Crystal & Functional & Remark & SD over sites of the filled KS level of H, q = -1 [eV] \\
\hline
interstitial H in amorphous In-Sn-Zn oxide (In:Sn:Zn = 3:1:2) & HSE06 & a learned potential made the glass; probably too shallow; leaves out levels buried in the valence band & 0.16 \\
interstitial H in non-crystalline In-Sb oxide of metal ratio In:Sb = 5:1 & HISS & a learned potential made the glass; leaves out levels buried in the valence band & 0.22 \\
interstitial H in amorphous Sn-Zn oxide (Sn:Zn = 1:2) & HISS & a learned potential made the glass; leaves out levels buried in the valence band; some of its traps are shallow in r2SCAN, and may ionise in a larger cell & 0.35 \\